Computed values

At the HSE06 ΔSCF on r2SCAN geometries level, substitutional nitrogen on the selenium site adjacent to substitutional tantalum on the tungsten site in 2H-WSe2 (2H polytype, at the measured lattice, charge 0, atom: W with 1 N at 2.00 Å and 5 Se at 2.53 to 2.56 Å, 2.0 Å from the defect) (remark: such values missed their lab check, which had only other elements) shows a W 4f XPS chemical shift relative to the defect-free host of 0.04 eV.